Computed values

We ran ωB97X-D3(BJ) on the gas-phase oxidative addition Ru(acac)2(CO) + SiH2Cl2 → RuH(SiHCl2)(acac)2(CO) (acac: acetylacetonate) (remark: the bond is only partly broken in the product) and found that its Hirshfeld charge on the Ru in the product is 0.42 e.